{"formula": "orthorhombic ordered CaAl₁.₅Ga₂.₅", "sg": "C222, orthorhombic", "xc": "r²SCAN", "average DOS within approximately ±0.2 eV of the Fermi level [states/eV per atom]": 0.227}